| compound | symmetry | method | maximum distance from Sn to its first-shell neighbors [Å] |
|---|---|---|---|
| SnSiO4 | Pmn21 | DFT-PBEsol | 2.084 |